First-principles data

Compound	Space group	Case	Functional	Remark	Result
tetragonal spinel GeCu2O4	-	Se_{Cu}, on 1 of 8 sublattice sites	HISS	not the ground state	calculated largest Eg near the Fermi energy 2.986 eV; calculated energy separation between the highest filled and lowest empty states 2.986 eV; total spin magnetic moment of the cell 7 Bohr magnetons; maximum spin magnetic moment on a single atom 0.787 Bohr magnetons
Ti3Ge	Pm-3n, No. 223	Ga_{Ge}, on 1 of 8 sublattice sites	PBEsol	-	ΔE_sub 0.51 eV
VNbO4	P-421m	-	vdW-DF	doubtful: it includes the strain energy of another functional's geometry	E_form -2.74 eV atom⁻¹
MgPb2SSe2	Imm2, No. 44	(100) facet, 10.2 Å thin film	HSE06	-	calculated direct band gap 0.804 eV
CrIr2Zn	P4/mmm, No. 123	(110) facet, 7.7 Å thin film	PBEsol	-	specific surface energy 2.82 J m-2
LiH2OCl	Pmma	S substituting for Cl, 1 in 8	MS1	doubtful: it includes the strain energy of another functional's geometry	ΔE_sub 2.97 eV
Sc2Rh5CuB2	P4/mbm, No. 127	Ga_{B}, on 1 of 8 sublattice sites	r2SCAN	-	near-Fermi-level density of states (DOS, window half-width ≈ 0.4 eV) 0.477 states/eV per atom
Ag2S3	Fdd2, No. 43	(100) facet, 9.0 Å thin film	HSE06	-	calculated direct band gap 1.648 eV
GaAl5As6	P2, No. 3	neutral As_{i}, supercell size: 24 atoms	N12	-	calculated energy separation between the highest filled and lowest empty states 0.000 eV
Fr2Se	Fm-3m, No. 225	(110) facet, 8.9 Å thin film	PBEsol	-	specific surface energy 0.19 J m-2
CoPt2Ni3	Cm, No. 8	-	EAM (force field)	without LO-TO splitting	highest optical phonon frequency at Γ 281 cm-1
monoclinic tricobalt tetraselenide	-	-	HSE06	-	total magnetic moment per atom 0.43 μB/atom
CrWN2	Cm, No. 8	Co_{Cr}, on 1 of 8 sublattice sites	HSE12s	-	total spin magnetic moment of the cell 0.998 Bohr magnetons; maximum spin magnetic moment on a single atom 3.124 Bohr magnetons
Pd8Al	I4/mmm, No. 139	(001) facet, 5.8 Å thin film	SG4	doubtful: it includes the strain energy of another functional's geometry	specific surface energy 1.98 J m-2
GeSc2Te4	I-4m2, No. 119	-	PBEsol	doubtful: it relaxed to a cell whose proportions differ from the given one's by over 8%	mean atomic volume 28.0 A^3/atom
In2GaAl3N6	R3, No. 146	neutral V_{In} (site 1 of 2), supercell size: 48 atoms	HISS	doubtful	calculated largest Eg near the Fermi energy 1.171 eV
ordered FeGa0.25Al0.75	Pmmm, No. 47	Co_{Fe} (next to 8 Al), on 1 of 16 sublattice sites	r2SCAN	doubtful	near-Fermi-level density of states (DOS, window half-width ≈ 0.4 eV) 0.742 states/eV per atom; near-EF spin polarization -42.38 %; total spin magnetic moment of the cell 10.74 Bohr magnetons; maximum spin magnetic moment on a single atom 2.102 Bohr magnetons
Ag4Al7	C2/m, No. 12	(001) facet, 13.1 Å thin film	LDA	-	near-Fermi-level density of states (DOS, window half-width ≈ 0.2 eV) 0.378 states/eV per atom
Sr2ZrMnO6	Fm-3m, No. 225	N_{O}, on 1 of 24 sublattice sites	PBEsol+DMFT	not the ground state	largest long-lived d-shell local moment in the paramagnetic state 2.943 Bohr magnetons; largest unscreened (instantaneous) d-shell local moment 3.145 Bohr magnetons
Cs3ReO5	Cmcm, No. 63	-	r²SCAN+D3(BJ)-ATM	-	calculated largest Eg near the Fermi energy 3.162 eV; calculated energy separation between the highest filled and lowest empty states 3.162 eV
La4N2SSe2	C2/m	(010) surface, 4.0 Å film	GAM	-	IP 3.64 eV
Y5RuCu4	P4/mmm	(110) surface, 7.2 Å film	HSE06	-	work function Φ 3.31 eV
1T-silicon ditelluride	-	-	r2SCAN	doubtful	near-Fermi-level density of states (DOS, window half-width ≈ 0.4 eV) 0.349 states/eV per atom
Cr2Pd2C	R-3m, No. 166	(10-11) facet, 4.8 Å thin film	HSE06	-	near-Fermi-level density of states (DOS, window half-width ≈ 0.2 eV) 0.311 states/eV per atom; near-EF spin polarization 69.23 %; maximum spin magnetic moment on a single atom 3.098 Bohr magnetons
Cu2CdGeSTe3	Cm, No. 8	-	r²SCAN+D3(BJ)	-	E_form -0.27 eV atom⁻¹
TiNbW4N6	Pmm2, No. 25	neutral V_{W} (site 1 of 2), 48-atom supercell, referenced to the pure elements	r2SCAN	-	energy of formation -2.00 eV
Ge6Sn3SiC6	Pm, No. 6	-	PBEsol	-	mixing energy relative to Ge3Si2C3 and Ge3Sn2C3 in the Fmm2 structure 7.957 meV per atom
Ni2InSn	Pmm2, No. 25	neutral V_{Sn} (site 3 of 3), 24-atom supercell, referenced to the pure elements	SevenNet-0 (machine-learned potential)	-	energy of formation 1.61 eV
Sc2BiSbS4	C2, No. 5	-	vdW-DF-C09	-	near-Fermi-level density of states (DOS, window half-width ≈ 0.4 eV) 0.154 states/eV per atom
KMnCl3 (potassium manganese trichloride)	I4/mcm, No. 140	O_{Cl} (2-fold site), on 1 of 24 sublattice sites	PBEsol	-	total spin magnetic moment of the cell 1 Bohr magnetons; maximum spin magnetic moment on a single atom 4.298 Bohr magnetons
CaCu2O4	I41/a, No. 88	Au_{Cu}, on 1 of 8 sublattice sites	HSE06	-	calculated largest Eg near the Fermi energy 1.975 eV; calculated energy separation between the highest filled and lowest empty states 1.975 eV
Ba2Si (dibarium silicide)	Pnma, No. 62	(001) facet, 5.0 Å thin film	vdW-DF3-opt1	-	specific surface energy 0.44 J m-2